{"formula": "ScZnAlC₂", "sg": "No. 115", "case": "at p = 6 GPa", "xc": "GGA-PBEsol", "change in volume [%]": -4.262}
{"formula": "TiMoS4", "sg": "P-6m2", "case": "at 2 GPa", "xc": "PBE+D3(BJ)", "change in volume [%]": -3.635}
{"formula": "RuCoSi₄", "sg": "No. 166", "case": "at p = 2.5 GPa", "xc": "GGA-PBEsol", "change in volume [%]": -1.292}
{"formula": "TiCoCu₂", "sg": "No. 99", "case": "at p = 1.5 GPa", "xc": "GGA-PBEsol", "change in volume [%]": -0.845}
{"formula": "Hf₃Nb₂N₅", "sg": "No. 166", "case": "at p = 12 GPa", "xc": "r²SCAN", "change in volume [%]": -3.627}
{"formula": "Ni2AsSb", "sg": "P-6m2", "case": "at 6 GPa", "xc": "GGA-PBEsol", "change in volume [%]": -3.808}
{"formula": "HfGeTiSiO₈", "sg": "No. 119", "case": "at p = 5 GPa", "xc": "GGA-PBEsol", "change in volume [%]": -2.492}
{"formula": "Pd2RuNiGe2", "sg": "P-6m2", "case": "at 7.5 GPa", "xc": "GGA-PBEsol", "change in volume [%]": -3.371}
{"formula": "HfGeSi₄O₁₂", "sg": "No. 5", "case": "at p = 3 GPa", "xc": "GGA-PBEsol", "change in volume [%]": -9.381}
{"formula": "GeSb2Se4", "sg": "I-4m2", "case": "at 1.5 GPa", "xc": "GGA-PBE", "change in volume [%]": -2.730}
{"formula": "TiCu", "sg": "P-6m2", "case": "at 2.5 GPa", "xc": "GGA-PBEsol", "change in volume [%]": -1.950}
{"formula": "Ni₃Cu₃Sn₂", "sg": "No. 166", "case": "at p = 15 GPa", "xc": "GGA-PBE", "change in volume [%]": -8.543}